Calculated properties

We ran rev-vdW-DF2 on NH2 adsorbed on Mo(110) precovered with 2.3 (EtCp) per nm² (1.75 nm² cell) and found that its smallest bond length between N of the adsorbate and Mo of the surface is 2.14 Å and its intramolecular N–H bond length of the adsorbed species is 1.03 Å.